{"compound": "Zr3Si2B4", "space_group": "Immm", "method": "DFT (PBE)", "volumetric mass density [g/cm³]": 5.56, "cohesive energy per atom [eV atom⁻¹]": 6.58, "DOS at the Fermi level [per eV per atom]": 0.30}
{"compound": "AgF2", "space_group": "P41212, no. 92", "method": "r2SCAN meta-GGA", "volumetric mass density [g/cm³]": 5.76, "cohesive energy per atom [eV atom⁻¹]": 2.85, "lab value": "AgF2 (Pbca): density = 5.942 g/cm³ (293 K)"}